Simulation summary

Ga2AuPd2 (P4/mbm) / r2SCAN / a: 7.165 Å / unit-cell edge length c: 2.994 Å
KRbBrI(1 1 0) (P4/mmm), film thickness 3.5 Å / LDA / VBM depth below vacuum: 5.81 eV
In3Te4 (R-3m), hafnium on the indium site (Hf_In) (site 2 of 2), on 1 of 12 sublattice sites / r2SCAN / density of states N(E) averaged over approximately EF ± 0.4 eV: 0.254 states/eV per atom
kieserite-type H2MnSeO5, neutral hydrogen-site vacancy (V_H), calculated in a cell of 36 atoms / DD-RSH-CAM (remark: not the ground state) / calculated energy of the lowest unoccupied state relative to the highest occupied state: 3.192 eV / total spin moment per cell: 19 μB / maximum site-projected spin moment: 4.506 μB